Calculated properties

formula & system & theory & remark & result \\
\hline
Si & substitutional vanadium atom, μ$_{tot}$(q = 0) = 1 μB, μ$_{tot}$(q = -1) = 2 μB & HISS + one-dimensional multiphonon theory with HSE06 coupling & the spin is unsure; other routes probably dominate; such values missed their lab check badly, and real capture can be far faster & direct multiphonon hole capture cross-section at 300 K, charge state -1 7.2e-23 cm² \\
the gas-phase dissociation C2F3Cl⁻ → CF2CCl + F⁻ & parent molecule: chlorotrifluoroethylene & ωB97M-V//ωB97X-D3(BJ) & not checked against measurements & E$_{diss}$ at 0 K 1.98 eV \\